Task: estimate the DD-RSH-CAM result for Pt replacing Zr (PtZr) in tetragonal zirconium dioxide.
Answer: r_min(Pt–O), charge state q = -4 1.96 Å and Pt dopant offset from the lattice site at q = -4 1.26 Å

Q: What does r2SCAN give for Pt replacing Ta (PtTa) in B-tantala?
A: The r_min(Pt–O), charge state q = 0 is 1.90 Å, the Pt dopant offset from the lattice site at q = 0 is 0.17 Å, the r_min(Pt–O), charge state q = -1 is 1.96 Å, the Pt dopant offset from the lattice site at q = -1 is 0.18 Å, the r_min(Pt–O), charge state q = -2 is 1.97 Å and the Pt dopant offset from the lattice site at q = -2 is 0.16 Å.

Q: What does HSE06 give for Pt on Ga's site in ZnInGaO4 [R3m]?
A: The r_min(Pt–O), charge state q = +2 is 1.88 Å, the Pt dopant offset from the lattice site at q = +2 is 0.10 Å, the r_min(Pt–O), charge state q = +1 is 1.97 Å, the Pt dopant offset from the lattice site at q = +1 is 0.01 Å, the r_min(Pt–O), charge state q = 0 is 1.99 Å and the Pt dopant offset from the lattice site at q = 0 is 0.23 Å.

Q: What does DD-RSH-CAM give for Pt on Al's site in rhombohedral LaAlO3 [R-3c] (remark: this charge state isn't settled)?
A: The r_min(Pt–O), charge state q = +3 is 1.90 Å, the Pt dopant offset from the lattice site at q = +3 is 0.00 Å, the r_min(Pt–O), charge state q = +2 is 1.91 Å, the Pt dopant offset from the lattice site at q = +2 is 0.00 Å, the r_min(Pt–O), charge state q = +1 is 1.97 Å and the Pt dopant offset from the lattice site at q = +1 is 0.00 Å.

Task: estimate the HSE06 result for a Pt interstitial (Pt_i) in tetragonal rutile tin dioxide.
Answer: r_min(Pt–O), charge state q = +4 1.95 Å, r_min(Pt–O), charge state q = +3 1.97 Å and r_min(Pt–O), charge state q = +2 1.98 Å

Task: estimate the HSE06 result for Pt replacing Y (PtY) in cubic yttria [#206] (24d site, 6-fold O coordination, mean distance 2.28 Å).
Answer: r_min(Pt–O), charge state q = +3 1.88 Å, Pt dopant offset from the lattice site at q = +3 0.01 Å, r_min(Pt–O), charge state q = +2 1.98 Å, Pt dopant offset from the lattice site at q = +2 0.04 Å, r_min(Pt–O), charge state q = +1 2.08 Å and Pt dopant offset from the lattice site at q = +1 0.09 Å

Task: estimate the HSE06 result for Pt on Ga's site in alpha-Ga2O3 [R-3c] (remark: this charge state isn't settled).
Answer: r_min(Pt–O), charge state q = 0 2.01 Å, Pt dopant offset from the lattice site at q = 0 0.09 Å, r_min(Pt–O), charge state q = -1 2.01 Å and Pt dopant offset from the lattice site at q = -1 0.09 Å

Q: What does r2SCAN give for Pt on Al's site in α-Al2O3 [R-3c]?
A: The r_min(Pt–O), charge state q = +2 is 1.93 Å, the Pt dopant offset from the lattice site at q = +2 is 0.08 Å, the r_min(Pt–O), charge state q = +1 is 2.00 Å, the Pt dopant offset from the lattice site at q = +1 is 0.07 Å, the r_min(Pt–O), charge state q = 0 is 2.01 Å and the Pt dopant offset from the lattice site at q = 0 is 0.02 Å.